Computed values

MoP₂ (space group C2/m) was studied in LAK, where its N(E) within ~0.4 eV of EF equals 0.233 states/eV per atom.
Within DFT (PBE), Al₅Zn₂ (space group C2/m) ((001) biaxial strain ε = +1.5% (a {311} plane of the underlying cubic structure)) is found to have a N(E) within ~0.4 eV of EF of 0.373 states/eV per atom.